First-principles data

Task: estimate the PET-OMat-S (machine-learned potential) result for Rh3Co2Ru2Ti (Pmm2).
Answer: formation energy -0.1 eV/atom

Q: What does HSE06+D3(BJ) give for neutral V_In (site 2 of 2) in InSbSTe2 (P1) (30-atom cell)?
A: The calculated gap between filled and empty levels is 0.000 eV.